Calculated properties

wurtzite InN (space group P63mc), (11-20) surface, 9.0 Å film by PBEsol+D3 (remark: doubtful: it includes the strain energy of another functional's geometry) => surface energy 1.60 J m-2